Simulation summary

a-In-Zn-O (cation ratio In:Zn = 5:1), hydroxyl's O at interstitial H (charge +1) by r²SCAN with half a core hole (remark: such values missed their lab check; a learned potential made the glass; some sites include a lasting rearrangement of the glass) -> O K-edge absorption centroid shift relative to the same atom without the defect, averaged over 28 sites 1.52 eV, shift of the intensity-weighted mean energy of the oxygen K-edge absorption from the same atom's defect-free value, minimum over 28 sites 1.06 eV, shift in the centre of gravity of the O K-edge absorption with respect to the same atom in the absence of the defect, maximum across 28 sites 1.94 eV, O K-edge NEXAFS centroid shift scatter (1σ, N = 28 sites) 0.22 eV, O K-edge absorption centroid shift relative to the same atom without the defect, averaged over the 6 sites coordinated by 2 In and 1 Zn 1.42 eV, centroid shift of the O K-edge X-ray absorption, same atom with versus without the defect, mean over 17 sites bonded to 3 In 1.54 eV
amorphous 2:1:2 indium-gallium-zinc oxide, O atom (of those within 4 Å) whose 1s level changes most at an O vacancy (charge 0) by r²SCAN with half a core hole (remark: such values missed their lab check; a learned potential made the glass; some sites may ionize in a larger cell; some sites include a lasting rearrangement of the glass) -> O K-edge absorption centroid shift relative to the same atom without the defect, averaged over 27 sites -0.08 eV, shift of the intensity-weighted mean energy of the oxygen K-edge absorption from the same atom's defect-free value, minimum over 27 sites -0.48 eV, shift in the centre of gravity of the O K-edge absorption with respect to the same atom in the absence of the defect, maximum across 27 sites 0.46 eV, O K-edge NEXAFS centroid shift scatter (1σ, N = 27 sites) 0.23 eV, per-atom defect-induced shift of the O K-edge centroid, averaged over the 5 O sites coordinated by 2 In, 1 Ga and 1 Zn -0.21 eV
amorphous In-Ga-Zn oxide (In:Ga:Zn = 1:3:2), O atom (of those within 4 Å) whose 1s level changes most at an O vacancy (charge +2) by LAK with a full core hole on r²SCAN geometries (remark: such values missed their lab check; a learned potential made the glass; some sites include a lasting rearrangement of the glass) -> O K-edge absorption centroid shift relative to the same atom without the defect, averaged over 33 sites -0.13 eV, shift of the intensity-weighted mean energy of the oxygen K-edge absorption from the same atom's defect-free value, minimum over 33 sites -0.67 eV, shift in the centre of gravity of the O K-edge absorption with respect to the same atom in the absence of the defect, maximum across 33 sites 0.43 eV, O K-edge NEXAFS centroid shift scatter (1σ, N = 33 sites) 0.25 eV